With r²SCAN ΔSCF, we obtain for a Ga atom (with a share of the trapped electrons; neighbours O at 1.91, 1.92 and 1.94 Å; nearest metal Ga at 2.67 Å; 1.65 Å from the defect) at an O vacancy (charge 0; the missing O was bonded to 2 Ga and 1 Zn; nearest metals Ga at 1.4 Å, Ga at 1.7 Å, Zn at 2.1 Å, Ga at 3.5 Å and Ga at 3.8 Å) in a-GaZnO (Ga:Zn = 2:1) (remark: not checked against measurements; a learned potential made the glass) a core-level Ga 2p binding-energy shift (relative to its element's mean in the defect-free film) of -0.24 eV.

With LAK ΔSCF on r²SCAN geometries, we obtain for a Ga atom (neighbours O at 1.87, 1.90, 1.92 and 2.01 Å; H at 1.78 Å; nearest metal Ga at 3.13 Å; 1.78 Å from the defect) at an O vacancy with one H 4.2 Å away (charge -1; as H on metal; the missing O was bonded to 1 In and 2 Ga; the metals nearest to the vacant site are Zn at 1.7 Å, In at 1.8 Å, In at 2.3 Å, In at 2.4 Å and Ga at 3.5 Å) in amorphous InGaZnO_x (In/Ga/Zn molar ratio 4/1/1) (remark: not checked against measurements; a learned potential made the glass; metals trap two of the electrons, and in HSE06 such forms are almost never as stable as charge +1; without the cell's charged background, about 0.2 eV higher per unit of positive charge) a core-level Ga 2p binding-energy shift (relative to its element's mean in the defect-free film) of -0.12 eV.

With r²SCAN ΔSCF, we obtain for a Ga atom (with a share of the trapped electrons; neighbours O at 1.85, 1.86 and 1.95 Å; nearest metal Zn at 2.45 Å; 1.65 Å from the defect) at an O vacancy (charge 0; the missing O was bonded to 1 Ga and 2 Zn; nearest metals Zn at 1.6 Å, Zn at 1.6 Å, Ga at 1.6 Å, Zn at 3.2 Å and Zn at 3.4 Å) in amorphous Ga-Zn oxide (Ga:Zn = 1:5) (remark: not checked against measurements; a learned potential made the glass) a core-level Ga 2p binding-energy shift (relative to its element's mean in the defect-free film) of -0.13 eV.

Calculations on a Ga atom (neighbours O at 1.80, 1.80 and 1.83 Å; H at 1.69 Å; nearest metal Ga at 3.04 Å; 1.69 Å from the defect) at an O vacancy holding two H (charge +2; as one H on metal and a hydroxyl; the missing O was bonded to 2 Ga and 1 Zn; nearest metals Ga at 1.8 Å, Ga at 1.9 Å, Zn at 2.6 Å, Zn at 3.2 Å and Ga at 3.4 Å) in amorphous In-Ga-Zn oxide (In:Ga:Zn = 1:3:6) with HSE06 ΔSCF on r²SCAN geometries (remark: not checked against measurements; a learned potential made the glass; without the cell's charged background, about 0.2 eV higher per unit of positive charge) yield a core-level Ga 2p binding-energy shift (relative to its element's mean in the defect-free film) of 0.25 eV.

Calculations on a Ga atom (neighbours O at 1.82, 1.86, 1.86 and 1.90 Å; nearest metal Ga at 2.90 Å; 3.57 Å from the defect) at interstitial H (charge +1; as a hydroxyl; nearest metals In at 2.5 Å, Ga at 2.6 Å, In at 2.6 Å, Ga at 2.8 Å and In at 2.8 Å) in amorphous In-Ga oxide (In:Ga = 2:1) with HSE06 ΔSCF on r²SCAN geometries (remark: not checked against measurements; a learned potential made the glass; without the cell's charged background, about 0.2 eV higher per unit of positive charge) yield a core-level Ga 2p binding-energy shift (relative to its element's mean in the defect-free film) of 0.19 eV.

With r²SCAN ΔSCF on HSE06 geometries, we obtain for a Ga atom (bonded to 3 O at 1.83 to 1.89 Å and 1 N at 1.91 Å; bonded to the added N; 2.7 Å into the amorphous InGaZnO4 from the interface) at an O vacancy with added N (charge 0; spin moment 1 μB; 1.3 Å into the amorphous InGaZnO4 from the interface) in a stack of all-amorphous SiO2-on-InGaZnO4 stack (remark: atoms' shifts narrowly missed their lab check; one small model of the interface; the mean of any spin-split line) a core-level Ga 2p binding-energy shift (relative to the mean line inside the amorphous InGaZnO4 without the defect) of -0.27 eV.

Calculations on a Ga atom (neighbours O at 1.79, 1.84, 1.88 and 1.89 Å; nearest metal Ga at 2.96 Å; 1.93 Å from the defect) at an O vacancy (charge +2; the missing O was bonded to 1 In and 2 Ga; nearest metals Ga at 1.9 Å, Ga at 2.3 Å, In at 2.5 Å, In at 3.0 Å and Ga at 3.2 Å) in amorphous In-Ga-Zn oxide (In:Ga:Zn = 2:3:1) with r²SCAN ΔSCF (remark: not checked against measurements; a learned potential made the glass; without the cell's charged background, about 0.2 eV higher per unit of positive charge) yield a core-level Ga 2p binding-energy shift (relative to its element's mean in the defect-free film) of 0.36 eV.

With HSE06 ΔSCF on r²SCAN geometries, we obtain for a metal with a share of the trapped electrons at interstitial H (charge -1; with two electrons trapped on metals) in amorphous InGaZnO_x (In/Ga/Zn molar ratio 2/1/2) (remark: not checked against measurements; a learned potential made the glass; without the cell's charged background, about 0.2 eV higher per unit of positive charge; some sites may ionize in a larger cell; most sites include a lasting rearrangement of the glass; most sites are probably less stable than at charge +1) a core-level Ga 2p binding-energy shift (relative to its element's mean in the defect-free film, mean over 4 sites where that is Ga) of -0.42 eV, a core-level Ga 2p binding-energy shift (relative to its element's mean in the defect-free film, lowest of 4 sites where that is Ga) of -0.85 eV and a core-level Ga 2p binding-energy shift (relative to its element's mean in the defect-free film, highest of 4 sites where that is Ga) of -0.19 eV.

With HSE06 ΔSCF, we obtain for a Ga atom (bonded to 3 N at 1.97 to 2.10 Å and 1 Ga at 2.67 Å; 1.8 Å from the defect's centre; 3.9 Å into the GaN from the interface at the N face (000-1) of GaN) at an N vacancy (charge -1; 3.6 Å into the GaN from the interface at the N face (000-1) of GaN) in a stack of epitaxial Al0.25Ga0.75N on GaN(0001) with no misfit strain relaxation (remark: atoms' shifts narrowly missed their lab check; one small model of the interface; the alloy is an ordered stand-in) a core-level Ga 2p binding-energy shift (relative to the mean line inside the GaN without the defect) of -0.86 eV.

With HSE06 ΔSCF on r²SCAN geometries, we obtain for Ru in an interstitial position (Ru_i) in wurtzite gallium(III) nitride (charge 0, atom: Ga with 3 N at 1.89 to 2.16 Å and 1 Ru at 2.25 Å, 2.2 Å from the defect) (remark: such values missed their lab check, which had only other elements; the ground state's spin is unsure) a core-level Ga 2p binding-energy shift (relative to the perfect crystal) of -0.16 eV.

With LAK ΔSCF on r²SCAN geometries, we obtain for a Ga atom (neighbours O at 1.81, 1.82 and 1.93 Å; H at 1.65 Å; nearest metal Zn at 3.00 Å; 1.65 Å from the defect) at an O vacancy holding two H (charge +2; as one H on metal and a hydroxyl; the missing O was bonded to 1 Ga and 2 Zn; nearest metals Ga at 1.7 Å, Zn at 2.1 Å, Zn at 2.1 Å, Zn at 2.9 Å and Zn at 3.8 Å) in a-GaZnO (Ga:Zn = 1:1) (remark: not checked against measurements; a learned potential made the glass; without the cell's charged background, about 0.2 eV higher per unit of positive charge) a core-level Ga 2p binding-energy shift (relative to its element's mean in the defect-free film) of 0.56 eV.

With LAK ΔSCF on r²SCAN geometries, we obtain for a Ga atom (with a share of the trapped electrons; neighbours O at 1.86, 1.92 and 1.96 Å; nearest metal Ga at 2.48 Å; 1.73 Å from the defect) at an O vacancy (charge 0; the missing O was bonded to 3 Ga; nearest metals Ga at 1.4 Å, Ga at 1.7 Å, Ga at 2.4 Å, Zn at 3.4 Å and Zn at 3.7 Å) in a-GaZnO (Ga:Zn = 1:2) (remark: not checked against measurements; a learned potential made the glass; includes a lasting rearrangement of the glass) a core-level Ga 2p binding-energy shift (relative to its element's mean in the defect-free film) of -0.08 eV.

With HSE06 ΔSCF on r²SCAN geometries, we obtain for a Ga atom (neighbours O at 1.83, 1.86 and 1.88 Å; H at 1.61 Å; nearest metal Ga at 3.05 Å; 1.61 Å from the defect) at an O vacancy holding two H (charge 0; as two H on metals; the missing O was bonded to 1 Ga and 2 Zn; nearest metals Ga at 1.9 Å, Zn at 1.9 Å, Zn at 2.1 Å, Zn at 3.1 Å and Ga at 3.3 Å) in amorphous InGaZnO_x (In/Ga/Zn molar ratio 1/1/2) (remark: not checked against measurements; a learned potential made the glass) a core-level Ga 2p binding-energy shift (relative to its element's mean in the defect-free film) of 0.12 eV.

With HSE06 ΔSCF on r²SCAN geometries, we obtain for Ga on Si's site next to S on C's site in 4H-SiC [P63mc] (4H polytype, charge +1, on the Si site with 4 C at 1.89 to 1.90 Å and the C site with 4 Si at 1.89 Å, atom: Ga with 3 C at 1.94 to 1.95 Å and 1 S at 2.27 Å, part of the defect) (remark: such values missed their lab check, which had only other elements) a core-level Ga 2p binding-energy shift (relative to Ga on Si's site at charge -1) of 1.41 eV.

With HSE06 ΔSCF, we obtain for a Ga atom (bonded to 4 O at 1.82 to 1.86 Å; 2.9 Å from the defect's centre; 0.5 Å into the amorphous InGaZn4O7 from the interface) at interstitial O (charge 0; 0.3 Å into the amorphous Al2O3 from the interface) in a stack of all-amorphous Al2O3-on-InGaZn4O7 stack (remark: atoms' shifts narrowly missed their lab check; one small model of the interface) a core-level Ga 2p binding-energy shift (relative to the mean line inside the amorphous InGaZn4O7 without the defect) of 0.36 eV.

Calculations on a Ga atom (with a share of the trapped electrons; neighbours O at 1.88, 1.90 and 1.97 Å; nearest metal Ga at 2.49 Å; 1.21 Å from the defect) at an O vacancy (charge 0; the missing O was bonded to 3 Ga; nearest metals Ga at 1.2 Å, Ga at 1.7 Å, Ga at 2.6 Å, Ga at 3.1 Å and Ga at 3.1 Å) in a-GaZnO (Ga:Zn = 5:1) with LAK ΔSCF on r²SCAN geometries (remark: not checked against measurements; a learned potential made the glass; includes a lasting rearrangement of the glass) yield a core-level Ga 2p binding-energy shift (relative to its element's mean in the defect-free film) of -0.26 eV.